{"compound": "bare Cu2O(111)", "system": "ordered monolayer of the amine C8H19N (R-NH2 → RNH2*, R = octyl), 3.23 molecules per nm², 1 per cell", "method": "r2SCAN+rVV10 on rev-vdW-DF2 geometries", "remark": "not checked against measurements; a non-stoichiometric surface may be more stable; includes a rearrangement of the surface", "average reaction energy per adsorbate (uncoated surface and gas as reference, negative = favourable) [eV]": -2.33}
{"compound": "bare anatase TiO2(101)", "system": "ordered monolayer of the alcohol C8H18O (R-OH → RO* + H*, R = octyl, H* on a surface anion), 2.58 molecules per nm², 1 per cell", "method": "r2SCAN+rVV10 on rev-vdW-DF2 geometries", "remark": "not checked against measurements; protons moved, so the layer isn't quite the equation's product", "average reaction energy per adsorbate (uncoated surface and gas as reference, negative = favourable) [eV]": -1.65}